{"formula": "β-Ga2O3", "sg": "C2/m", "case": "Fe on Ga's site next to S on O's site, charge 0, spin 5/2, on the O site with 3 Ga at a mean 1.91 Å and the Ga site with 6 O at a mean 2.00 Å, about C1 symmetry, nucleus: S with 2 Ga at 2.18 to 2.28 Å and 1 Fe at 2.31 Å, part of the defect, 2.31 Å from the atom with the most spin", "xc": "DD-PBE0 on HSE06 geometries", "³³S nuclear quadrupole coupling constant [MHz]": -8.01, "Voronoi atomic spin population ρ [electrons]": 0.134}
{"formula": "ordered Hf0.5Zr0.5O2", "sg": "Pc, No. 7", "case": "S substituting for O, polar orthorhombic phase, Hf and Zr in alternate (001) planes, charge +3, spin 1/2, on the O site with 2 Hf and 1 Zr at a mean 2.11 Å, about C1 symmetry, nucleus: S with 1 O at 1.64 Å, 1 Zr at 2.46 Å and 3 Hf at 2.51 to 3.03 Å, part of the defect and with the most spin", "xc": "r2SCAN on HSE06 geometries", "remark": "this charge is never the stable one", "³³S nuclear quadrupole coupling constant [MHz]": 46.9, "Voronoi atomic spin population ρ [electrons]": 0.431}